First-principles data

Within PBEsol, the (11-20) surface plane of wurtzite gallium monophosphide (11.5 Å thick film) is found to have a mean distance to the nearest neighbour of 2.326 Å, a distance between the film's outermost nuclei of 9.935 Å and a shortest distance between two atoms of 2.292 Å.

The (001) surface plane of SnHfO4 (space group P21/m, #11) (13.6 Å thick film) was studied in r2SCAN, where its mean distance to the nearest neighbour equals 2.053 Å, its distance between the film's outermost nuclei equals 11.78 Å and its shortest distance between two atoms equals 2.011 Å.